Computed values

Y2Fe3Al (space group #166), Zr incorporated on the Y sublattice, 1 out of 8 / PBEsol+DMFT / largest lasting moment of a d shell in the paramagnet 1.245 μB / largest instantaneous moment of a d shell 2.107 μB
Hf2Pd2Au, thin film exposing the (001) face, film thickness ~10 Å, plane indexed on the ordered lattice, Ni replacing the outermost Au atoms / hybrid DFT (HSE06) / density of states within about 0.2 eV of the Fermi level 0.428 states/eV per atom